{"formula": "Sn2PbSi5", "sg": "P-42m, no. 111", "xc": "vdW-DF3-opt1", "volume [Å3/atom]": 26}